[r²SCAN+rVV10] orthorhombic perovskite barium zirconium sulfide: pressure coefficient dω/dp of the highest optical phonon = 6.8 cm-1/GPa, Grüneisen constant of the highest-frequency vibration = 1.24, min. Grüneisen γ (modes ≥ 50 cm-1) = 0.8, bulk modulus (K) = 78 GPa
[r²SCAN] Cu6GeWS8 (P6_3mc): pressure coefficient dω/dp of the highest optical phonon = 0.0 cm-1/GPa, Grüneisen constant of the highest-frequency vibration = 0.00, min. Grüneisen γ (modes ≥ 50 cm-1) = -0.9, bulk modulus (K) = 66 GPa